First-principles data

## gaseous W(O)H⁻, triplet, anion of: hydridooxotungsten
PBE0-D3(BJ)//ωB97X-D3(BJ) results
electronic spin-state splitting E_quintet − E_triplet: 0.13 eV

## wurtzite aluminum nitride (P6_3mc), tantalum substituting for aluminum (TaAl), charge-state-specific ground-state geometry
DD-r2SCAN results
remark: not checked against measurements
charge-state transition level (+/0) referenced to the VBM: 4.52 eV
pressure coefficient of the (+1/0) transition level relative to the valence band maximum: 6 meV/GPa
∂(E_CBM − ε(+1/0))/∂P: 38 meV/GPa

## CH2CCCHCHCH* → CH2CCCHCHC* + H* on Al/Ir-terminated IrAl(110)
rev-vdW-DF2 results
dTS(C-H), breaking bond: 1.34 Å
TS imaginary mode frequency with a frozen slab (absolute value): 39 cm⁻¹
net QTAIM charge on the adsorbate in the transition state: -1.15 e
zero-point vibrational energy correction to the forward reaction barrier: -0.12 eV

## decomposition of surface-bound SiO to O* and Si* on Si-terminated NbSi2 (10-12)
harmonic transition-state theory on optB88-vdW//rev-vdW-DF2 results
remark: the same calculation in rev-vdW-DF2 missed its lab check on barriers; the surface itself rearranges
base-10 logarithm of the forward reaction rate constant in s⁻¹ at 200 °C: 10.1
base-10 logarithm of the forward reaction rate constant in s⁻¹ at 300 °C: 10.6
base-10 logarithm of the forward reaction rate constant in s⁻¹ at 400 °C: 10.9
base-10 logarithm of the per-site reverse rate constant in s⁻¹ at 300 °C and unit coverages: 7.0
log10 of the reactive sticking coefficient at 300 °C: 0.0

## epitaxial Ta strained to the in-plane lattice of Ir(110)
rev-vdW-DF2 results
remark: the same calculation in r2SCAN+rVV10 missed its lab check on wetting
film growth energy per atom for ML 1 with unstrained bulk metal as the reference (negative sign = wetting): -0.95 eV
ΔEf (ML 2) per atom vs. unstrained bulk metal: 0.33 eV
ΔEf (ML 3) per atom vs. unstrained bulk metal: 0.10 eV
first-monolayer wetting energy per unit area relative to the bulk metal (negative = wetting): -1.45 J/m^2
average energy per atom to desorb the whole first monolayer as free atoms: 9.21 eV
energy per atom to bury the first monolayer beneath the top substrate layer: -0.72 eV

## first transition state in the aqueous cleavage of the Si-N bond of Si(NH2)(OH)2-N(SiH3)2 (a cluster model of silicon nitride) by F⁻, 3 further explicit waters, etchant at 1 mol/L, associative path; at this point: Si-F forms
ωB97M-V/SMD//B3LYP-D4 results
Si–N(leaving group) Wiberg bond index: 0.71
IAO-derived charge of the silicon center: 1.82 e
charge of the departing N atom in the intrinsic atomic orbital basis: -1.34 e
Wiberg bond index of the forming Si–F bond: 0.15

## bare W(110), reaction Hf(NMe2)4 → Hf(NMe2)3* + NMe2* (Hf(NMe2)4 = tetrakis(dimethylamido)hafnium) at a full inhibitor layer of 1-hexyne (bound by BuCCH → C6H9* + ½ H2; 5.4 per nm²), 1.48 nm² cell, gas at 10 Pa
transition-state theory on optB88-vdW//r2SCAN+rVV10 results
remark: not checked against measurements; from a constrained structure, not a true saddle; with estimated vibrations
decadic logarithm of the rate coefficient in s⁻¹ for reaction out of the adsorbed state at 250 °C: -49.3

## a vacancy of Zr in free-standing monolayer ZrNCl (β)
HSE06 results
stable charge state at midgap Fermi level: 0.00 e
most positive stable charge state: 2 e
lower limit of the stable charge-state range: -2 e

## bare amorphous InGaZnO4, C atom (in C2H3O2; bonded to 2 O and C) of reacted acetic acid (split into C2H3O2 (on In and Zn) and H (on O)), coverage 0.86 per nm²
r2SCAN ΔSCF on r2SCAN+rVV10 geometries results
remark: not checked against measurements; one small patch, and a learned potential made the glass; other products may be lower
initial-state contribution to the C 1s core-level shift relative to C bonded to 2 O and C in gas-phase AcOH: 1.47 eV

## amorphous Al2O3 with 7.2 OH per nm², C atom (bonded to 3 H and In; one of 3 alike) of intact adsorbed InMe3, coverage 0.90 per nm²
r2SCAN ΔSCF on r2SCAN+rVV10 geometries results
remark: not checked against measurements; one small patch, and a learned potential made the glass; the surface is metastable, as it has a lower form; at best metastable, as a reacted form is lower; a bond of the surface opens
C 1s core-level shift relative to C bonded to 3 H and In in gas-phase InMe3: -1.43 eV
initial-state part of the C 1s shift (relative to C bonded to 3 H and In in gaseous InMe3): -0.53 eV
final-state (screening) part of the C 1s shift (relative to C bonded to 3 H and In in gaseous InMe3): -0.90 eV

## aqueous oxidation of the Si-H bond of Si(OSiH3)3-H (a cluster model of silicon's native oxide) by H2O2 with H3O⁺, 3 further explicit waters, etchant at 1 mol/L, its parts already together, a second alternative to the lowest path found, multistep oxidation
r2SCAN-D4/SMD//B3LYP-D4 results
remark: this method missed its lab check
maximum Gibbs energy rise from the reactants or any minimum to a later transition state at 25 °C: 84.6 kJ/mol

## the (42-61) twin boundary in WC-type MoP
r2SCAN results
shortest Mo–Mo interatomic distance: 2.69 Å
min. Mo-P interatomic distance, d_min: 2.23 Å
shortest P–P interatomic distance: 2.61 Å

## amorphous In-Ga-O with In:Ga = 1:1, In atom (bonded to 5 O; 3.35 Å from the defect) at interstitial H (charge +1; as a hydroxyl; nearest metals In at 2.7 Å, In at 2.7 Å, In at 2.9 Å, Ga at 2.9 Å and In at 3.0 Å)
HSE06 on r2SCAN geometries results
remark: such values missed their lab check, which had only other elements; a learned potential made the glass
¹¹⁵In nuclear quadrupole coupling constant (C_Q): 245 MHz

## single Au atom on free-standing monolayer 1H-MoS2 with one S of the top layer substituted by O
RPBE on r2SCAN+rVV10 geometries results
remark: not checked against measurements
ΔE‡ for downward passage through the sheet, relative to the landing site on the upper face: 6.45 eV
bottom-to-top penetration barrier (Eb) from the as-landed adsorbed state: 6.58 eV

## gas-phase reaction MoCpMe(CO)3 + NH3 → MoCp(NH2)(CO)3 + CH4
CCSD(T)//PBE0-D3(BJ) results
remark: not checked against measurements
ΔH_298K for the reaction: -2.6 kJ/mol

## alpha-quartz silica (P3_221), aluminum substituting for silicon complexed with germanium substituting for silicon (AlSi–GeSi), charge 0, spin 1/2, about C1 symmetry, nucleus: O with 1 Si at 1.60 Å and 1 Al at 1.71 Å, 2.63 Å from the atom with the most spin
r2SCAN on HSE06 geometries results
remark: HSE06, which gave the structure, may spread the hole too far; in a test radical the isotropic part was over 25% off the all-electron value
a_iso(¹⁷O): -25.9 MHz
electron–nuclear dipolar coupling constant T for ¹⁷O (A∥ = A_iso + 2T): -29.8 MHz